wurtzite GaSb in P6₃mc, holes / r2SCAN with spin–orbit coupling (remark: The undoped crystal's own electrons and holes change the coefficient by 10 μV/K or more up to 10¹⁹ per cm³ at 600 K and up to 10¹⁹ at 900 K, and the second set's often at heavier doping and lower temperature too. Those values, of which some even have their sign reversed, hang on the gap, and on giving electrons and holes the same relaxation time. r2SCAN usually makes a gap too narrow. HSE06 gives these bands a gap of 0.50 eV) / thermopower S with 1e+18 carriers/cm³ at 300 K: 277 μV/K / thermopower S with 1e+19 carriers/cm³ at 300 K: 135 μV/K / thermopower S with 1e+20 carriers/cm³ at 300 K: 66 μV/K
ZnScAlO₄ in Imma / r²SCAN / square root of the a-axis mean-square displacement of Zn at 298 K: 0.067 Å / √⟨u_b²⟩ of Zn at 298 K: 0.079 Å / root-mean-square displacement of zinc along the c axis at 298 K: 0.070 Å / square root of the a-axis mean-square displacement of Sc at 298 K: 0.069 Å / √⟨u_b²⟩ of Sc at 298 K: 0.058 Å / root-mean-square displacement of scandium along the c axis at 298 K: 0.067 Å
RuGa₃ in P4₂/mnm, holes / r2SCAN with spin–orbit coupling (remark: The undoped crystal's own electrons and holes change the coefficient by 10 μV/K or more up to 10¹⁸ per cm³ at 600 K and up to 10¹⁹ at 900 K, and the second set's often at heavier doping and lower temperature too. Those values hang on the gap, and on giving electrons and holes the same relaxation time. HSE06 gives these bands a gap of 0.80 eV) / maximum PF/τ at 600 K with a Seebeck coefficient of at least 100 μV/K in magnitude: 26 ×10¹⁰ W/(m K² s)
MgCuAs in P4/nmm / r2SCAN with spin–orbit coupling (remark: The undoped crystal's own electrons and holes change the coefficient by 10 μV/K or more up to 10¹⁹ per cm³ at 300 K, up to 10²⁰ at 600 K and up to 10²⁰ at 900 K, and the second set's often at heavier doping and lower temperature too. Those values hang on the gap, and on giving electrons and holes the same relaxation time. r2SCAN usually makes a gap too narrow. HSE06 gives these bands a gap of 0.16 eV) / carrier concentration n = p in the undoped material at 300 K: 2.5e+18 cm⁻³ / carrier concentration n = p in the undoped material at 600 K: 1.9e+19 cm⁻³ / carrier concentration n = p in the undoped material at 900 K: 4.9e+19 cm⁻³
ScPSe2S2 in P-1, holes / HSE06 with spin–orbit coupling / thermopower S with 1e+18 carriers/cm³ at 300 K: 631 μV/K / thermopower S with 1e+19 carriers/cm³ at 300 K: 433 μV/K / thermopower S with 1e+20 carriers/cm³ at 300 K: 239 μV/K / thermopower S with 1e+21 carriers/cm³ at 300 K: 80 μV/K
CaGa₂S₄ in Cccm / r²SCAN / calcium phonon band centre: 136 cm⁻¹ / gallium phonon band centre: 184 cm⁻¹ / sulfur phonon band centre: 250 cm⁻¹
ordered Mg₀.₂Hg₀.₈Te in I-4m2 / r2SCAN+rVV10 (remark: may be too low, without LO-TO splitting) / frequency of the highest phonon mode: 274 cm⁻¹
TaSbO₅ in C2/c, holes / r2SCAN with spin–orbit coupling / thermopower S with 1e+18 carriers/cm³ at 600 K: 686 μV/K / thermopower S with 1e+19 carriers/cm³ at 600 K: 489 μV/K / thermopower S with 1e+20 carriers/cm³ at 600 K: 295 μV/K / thermopower S with 1e+21 carriers/cm³ at 600 K: 132 μV/K
CsGdS₂ in P6₃/mmc / r2SCAN+rVV10 and HSE06 / highest longitudinal-optic (LO) polar mode frequency: 288 cm⁻¹
BaSi4O9 in P-6c2, at 600 K / r²SCAN / median phonon group velocity (heat-carrying modes, κ_max direction): 2.6 km s⁻¹ / median lifetime of phonons carrying heat along the best-conducting direction: 0.90 ps
Ba₂Ag(BO₃)₂ in C2/m, at T = 600 K / r²SCAN / third-order anharmonic force in classically sampled thermal configurations as a percent of the harmonic force: 22 / % of heat-carrying phonon scattering from 4ph processes: 19 / percentage contribution of tunneling to thermal conductivity: 19
NaHg₂O₂I in P6₂22 / r2SCAN with spin–orbit coupling / thermoelectric power of the undoped crystal at 900 K with density-of-states scattering: -921 μV/K
SrZrSi₂O₇ in C2 / r²SCAN / frequency of the most intense IR-active phonon: 936 cm⁻¹ / intensity of the strongest IR band: 2237 km/mol / ΣI_IR: 10679 km/mol / highest longitudinal-optic (LO) polar mode frequency: 1087 cm⁻¹
Ca2Cu2ZrS5 in C2/m, at 300 K / r²SCAN / wavenumber below which vibrational modes carry 50% of the heat current: 49 cm⁻¹ / wavenumber below which vibrational modes carry 90% of the heat current: 161 cm⁻¹
olivine-type Na₂ZnCl₄, at T = 300 K / r²SCAN / lattice thermal conductivity (kL): 1.0 W/mK / kL (no isotope scattering): 1.0 W/mK / lattice thermal conductivity κL for 100 nm grains: 0.86 W/mK / lattice contribution to the thermal diffusivity: 0.64 mm²/s / constant-volume volumetric heat capacity ρc_v: 1.57 MJ/(m³ K) / heat-capacity-weighted anharmonic phonon linewidth as a percentage of frequency: 5.9
PtSnSe4 in C2/m / HSE06 with spin–orbit coupling / thermoelectric power of the undoped crystal at 600 K with density-of-states scattering: 690 μV/K / thermoelectric power of the undoped crystal at 900 K with density-of-states scattering: 498 μV/K
ordered GaSb₀.₇₅As₀.₂₅ in P-43m, holes / HSE06 with spin–orbit coupling / thermopower S with 1e+18 carriers/cm³ at 300 K: 390 μV/K / thermopower S with 1e+19 carriers/cm³ at 300 K: 202 μV/K / thermopower S with 1e+20 carriers/cm³ at 300 K: 69 μV/K
Y₆TeO₁₂ in R-3 / r²SCAN / highest longitudinal-optic (LO) polar mode frequency: 693 cm⁻¹
Mn3O4 in Pbcm, at 300 K / r2SCAN+U / lattice thermal conductivity (kL): 4.3 W/mK / kL (no isotope scattering): 4.3 W/mK / lattice thermal conductivity κL for 100 nm grains: 3.4 W/mK / lattice contribution to the thermal diffusivity: 1.3 mm²/s / constant-volume volumetric heat capacity ρc_v: 3.21 MJ/(m³ K) / heat-capacity-weighted anharmonic phonon linewidth as a percentage of frequency: 2.6; vs measured: Mn3O4 (I41/amd): thermal conductivity 7.23 W/(m K) (ceramic, 310.9 K, bulk density 4.21 g/cm3)
SrZnSn in P6₃/mmc / PBEsol with spin–orbit coupling / electrical resistivity at 300 K: 73.0 μΩ-cm
Sr₂BN₂F in Pnma / r²SCAN / highest longitudinal-optic (LO) polar mode frequency: 1778 cm⁻¹
Sr₂AgAuO₄ in C2/m, holes / HSE06 with spin–orbit coupling / thermopower S with 1e+18 carriers/cm³ at 600 K: 725 μV/K / thermopower S with 1e+19 carriers/cm³ at 600 K: 527 μV/K / thermopower S with 1e+20 carriers/cm³ at 600 K: 330 μV/K / thermopower S with 1e+21 carriers/cm³ at 600 K: 145 μV/K
ScGaTeO6 in P-31c / r²SCAN / root-mean-square displacement of oxygen along the c axis at 298 K: 0.073 Å / rms displacement of O perpendicular to c at 298 K: 0.069 Å
BaAg₂SnSe₄ in I222 / HSE / electronic dielectric constant: 6.70 / refractive index (RI): 2.59 / optical birefringence: 0.268 / sub-bandgap reflectance: 0.196 / electronic polarisability: 34.8 Å³ per formula unit